| Formula | Space group | Case | Theory | Result |
|---|---|---|---|---|
| Y2In2AlN5 | R-3m | - | PET-OMAD-S (machine-learned potential) | E$_{form}$ -0.86 eV/atom |
| Pb$_{2}$Si$_{3}$Sn$_{3}$ | P3m1 | +1% biaxial strain in the (10-10) plane | DFT (PBEsol) | strain energy 1.796 meV atom⁻¹ |
| F$_{6}$NaRb$_{2}$Tl | R$\bar{3}$ | -2.25% biaxial strain in the (0001) plane | HSE06 hybrid DFT | theoretical minimum vertical band gap 5.728 eV |
| N$_{3}$VW$_{2}$ | R32 | - | PET-MAD-S 1.6 (machine-learned potential) | E$_{form}$ -0.64 eV/atom |